{"formula": "monoclinic ZrHf3Si3Ge", "sg": "Pm", "xc": "HSE06 hybrid DFT", "electronic density of states near the Fermi level (within about 0.2 eV) [states/eV per atom]": 0.210}
{"formula": "rock-salt TaC", "xc": "SCAN", "electronic density of states near the Fermi level (within about 0.2 eV) [states/eV per atom]": 0.298, "mean Fermi speed [10⁵ m/s]": 10.04}
{"formula": "monoclinic CoAl2Si2", "sg": "C2/m", "xc": "r2SCAN+rVV10", "electronic density of states near the Fermi level (within about 0.2 eV) [states/eV per atom]": 0.270}
{"formula": "BaRu2Ge2", "sg": "Fddd", "case": "at 4.5 GPa", "xc": "BEEF-vdW", "electronic density of states near the Fermi level (within about 0.2 eV) [states/eV per atom]": 0.282}
{"formula": "D019 V3Sn", "case": "-0.5% equibiaxial strain in (0001)", "xc": "DFT (PBEsol)", "electronic density of states near the Fermi level (within about 0.2 eV) [states/eV per atom]": 1.379, "strain energy per atom [meV/atom]": 0.748, "average in-plane stress (tensile positive) [GPa]": -1.424}
{"formula": "CuTa4W5", "sg": "P4/mmm", "xc": "DFT (PBEsol)", "electronic density of states near the Fermi level (within about 0.2 eV) [states/eV per atom]": 0.558}
{"formula": "monoclinic FePtNi4", "sg": "C2/m", "case": "shear strain of +3.6% between the [001] and [010] directions", "xc": "DFT (PBEsol)", "electronic density of states near the Fermi level (within about 0.2 eV) [states/eV per atom]": 0.846, "spin polarization around the Fermi energy [%]": -55.81, "maximum atom-resolved spin moment [Bohr magnetons]": 2.817, "strain energy per atom [meV/atom]": 6.696, "σ_shear [GPa]": 5.220}
{"formula": "tetragonal V2Pb", "sg": "I4/mmm", "case": "in the unit cell of V2Sn", "xc": "r2SCAN meta-GGA", "electronic density of states near the Fermi level (within about 0.2 eV) [states/eV per atom]": 0.605, "mean Fermi speed [10⁵ m/s]": 3.089}
{"formula": "trigonal Hf2TaS2Se4", "sg": "P3m1", "case": "ε = +1.6% along [0001], all other strain components zero", "xc": "MS-PBEl", "electronic density of states near the Fermi level (within about 0.2 eV) [states/eV per atom]": 0.291}
{"formula": "cubic VPb", "sg": "P2_13", "xc": "DFT (PBEsol)", "electronic density of states near the Fermi level (within about 0.2 eV) [states/eV per atom]": 0.814}
{"formula": "monoclinic FeNi2S4", "sg": "C2/m", "case": "in the unit cell of FeV2S4", "xc": "DFT (PBEsol)", "electronic density of states near the Fermi level (within about 0.2 eV) [states/eV per atom]": 0.719, "spin polarization around the Fermi energy [%]": -30.23, "polycrystalline shear modulus in the Voigt-Reuss-Hill approximation [GPa]": 43.67, "polycrystalline Young's modulus (Hill) [GPa]": 114.3, "maximum atom-resolved spin moment [Bohr magnetons]": 0.804, "Voigt-Reuss-Hill Poisson ratio ν_VRH": 0.308}
{"formula": "tetragonal GdPt3Ge", "sg": "P4mm", "case": "in the unit cell of ScPt3Ge", "xc": "r2SCAN meta-GGA", "electronic density of states near the Fermi level (within about 0.2 eV) [states/eV per atom]": 0.403, "spin polarization around the Fermi energy [%]": -4.74, "polycrystalline shear modulus in the Voigt-Reuss-Hill approximation [GPa]": 66.46, "polycrystalline Young's modulus (Hill) [GPa]": 173.6, "c11 [GPa]": 242.1, "c12 [GPa]": 142.6}
{"formula": "tetragonal WRh4", "sg": "I4/m", "xc": "r2SCAN meta-GGA", "electronic density of states near the Fermi level (within about 0.2 eV) [states/eV per atom]": 1.149}
{"formula": "monoclinic Ti6C3N", "sg": "C2", "case": "in the unit cell of Zr6C3N", "xc": "r2SCAN meta-GGA", "electronic density of states near the Fermi level (within about 0.2 eV) [states/eV per atom]": 0.639}
{"formula": "orthorhombic In3B2SbAs4", "sg": "Imm2", "case": "uniaxial strain ε = -3.6% along [100]", "xc": "AM05", "electronic density of states near the Fermi level (within about 0.2 eV) [states/eV per atom]": 0.131}
{"formula": "trigonal Ru7Mn3", "sg": "P3m1", "case": "in the unit cell of Fe7Mn3", "xc": "DFT (PBEsol)", "electronic density of states near the Fermi level (within about 0.2 eV) [states/eV per atom]": 0.728}